Ti2Cu [I4/mmm], (001) surface, 21.2 Å film / PBEsol / density of states within about 0.2 eV of the Fermi level: 1.149 states/eV per atom
CdMnTe2 [P-3m1] / revPBE / density of states within about 0.2 eV of the Fermi level: 0.308 states/eV per atom / mean Fermi velocity: 3.740 10⁵ m/s / spin polarisation near the Fermi level: -0.21 % / largest spin moment on one atom: 4.409 μB
ordered Ta0.5Nb0.5Al3 [C2/m], (010) surface, 5.8 Å film / optB88-vdW / density of states within about 0.2 eV of the Fermi level: 0.701 states/eV per atom
NbMoSe4 [Pmmn], 2D sheet, 2 layers / LDA / density of states within about 0.2 eV of the Fermi level: 0.648 states/eV per atom
silver subfluoride (Ag2F), (10-10) surface, 12.7 Å film / r2SCAN+D3(BJ) / density of states within about 0.2 eV of the Fermi level: 0.101 states/eV per atom
ZrSeTe [P3m1], 2D sheet, 3 layers / PBE+D3(BJ) / density of states within about 0.2 eV of the Fermi level: 0.254 states/eV per atom
rock-salt HfN / rVV10 / density of states within about 0.2 eV of the Fermi level: 0.306 states/eV per atom / mean Fermi velocity: 10.82 10⁵ m/s
RhAl3 [Pm-3m], (111) surface, 17.7 Å film / LDA / density of states within about 0.2 eV of the Fermi level: 0.283 states/eV per atom
Sn, (110) slab, about 10 Å thick, with Si for the outermost Sn / PBE / density of states within about 0.2 eV of the Fermi level: 0.658 states/eV per atom
NaBi3 [P63/mmc], (0001) surface, 5.6 Å film / AM05 / density of states within about 0.2 eV of the Fermi level: 0.626 states/eV per atom
NiZnAl4 [I422], (100) surface, 9.1 Å film / PBEsol / density of states within about 0.2 eV of the Fermi level: 0.419 states/eV per atom
ordered Sn0.5Ge0.5 [P63/mmc], (11-20) surface, 9.7 Å film / r2SCAN+SOC / density of states within about 0.2 eV of the Fermi level: 0.497 states/eV per atom
rutile VO2, (001) surface, 4.3 Å film / PBE / density of states within about 0.2 eV of the Fermi level: 0.360 states/eV per atom / spin polarisation near the Fermi level: 98.27 % / largest spin moment on one atom: 0.821 μB
TiW [Cmmm], (010) surface, 13.7 Å film / PBE+rVV10L / density of states within about 0.2 eV of the Fermi level: 1.464 states/eV per atom
Be3Mn [Pm-3m], (111) surface, 5.6 Å film / PBEsol / density of states within about 0.2 eV of the Fermi level: 0.670 states/eV per atom / spin polarisation near the Fermi level: -39.19 % / largest spin moment on one atom: 1.082 μB
MnFeNi [P3m1] / PBE / density of states within about 0.2 eV of the Fermi level: 1.268 states/eV per atom / mean Fermi velocity: 2.817 10⁵ m/s